Computed values

tetragonal Hf-Ti-Pd compound HfTi$_{2}$Pd (space group No. 99) | r2SCAN | CIELAB lightness L* 80 | a* value 3 | yellowness (b*) 6 | C* value in CIELAB color space 7